Within r²SCAN ΔSCF on r²SCAN+rVV10 geometries, a surface Mg atom (bonded to 5 O; 2.2 Å below the adsorbate-free surface's top heavy atom) beside intact adsorbed ZrCp(NMe2)3 on bare, unpassivated (100) MgO (areal coverage of 0.71 per square nanometer) (remark: its lab check passed, but had no case like this; its calibration, in a metal, may not carry over; a bond of the surface opens) is found to have a Mg 2p3/2 binding energy (referenced to the vacuum level of the adsorbate-free surface, calibrated to one measured line) of 53.43 eV.